[PBEsol] CaAs2 (Pnma), (001) surface, 20.7 Å film: work function φ = 3.50 eV
[PBEsol] ZnRh2Sr, (11-20)-oriented film, ~11 Å thick, indexed on the ordered crystal's axes: work function φ = 3.86 eV
[HSE12s] Au6Ca2Sb, (10-10)-oriented film, film thickness ~11 Å, plane indexed on the ordered lattice, Pt replacing the outermost Au atoms: work function φ = 4.04 eV
[r²SCAN+SOC] Ti2Mo3 (R-3m), (11-20) surface, 11.0 Å film: work function φ = 4.64 eV
[BEEF-vdW] (010)-oriented PdTa5 surface (Cmmm, No. 65), film 6.7 angstroms in thickness: work function φ = 4.85 eV
[SOGGA] (110)-oriented Sn6Au3NiPd2 surface (C2/m, No. 12), film 4.0 angstroms in thickness: work function φ = 4.20 eV
[r2SCAN] (010)-oriented Pd2ZrSi2 surface (Cmc21, No. 36), film 22.4 angstroms in thickness: work function φ = 4.36 eV
[PBEsol] (111)-oriented Al2Rh6B surface (Fm-3m, No. 225), film 18.0 angstroms in thickness: work function φ = 5.02 eV